Computed values

We ran r²SCAN+rVV10 with independent particles and HSE06's gap, at 589 nm on monoclinic Ba$_2$SbBSe$_5$ (C2, No. 5) (gap: HSE06, wavelength: 589, thickness: 500) and found that its n at 589 nm (for ħω < direct E$_g$) is 2.63 and its Δn at 589 nm (for hν < direct E$_g$) is 0.358. We ran r²SCAN with independent particles and HSE06's gap, at 589 nm on Rb2WNF5 (I4mm) (gap: HSE06, wavelength: 589, thickness: 500) and found that its n at 589 nm (for ħω < direct E$_g$) is 1.58 and its Δn at 589 nm (for hν < direct E$_g$) is 0.194. When tetragonal VTaYLuO$_8$ (I-4, No. 82) (gap: HSE06, wavelength: 589, thickness: 500) is calculated with r²SCAN with independent particles and HSE06's gap, at 589 nm, the n at 589 nm (for ħω < direct E$_g$) is 2.16 and the Δn at 589 nm (for hν < direct E$_g$) is 0.093. When orthorhombic LiAlS$_2$ (lithium aluminum disulfide) (Pmc2$_1$, No. 26) (gap: HSE06, wavelength: 589, thickness: 500) is calculated with r²SCAN+rVV10 with independent particles and HSE06's gap, at 589 nm, the n at 589 nm (for ħω < direct E$_g$) is 2.09 and the Δn at 589 nm (for hν < direct E$_g$) is 0.027.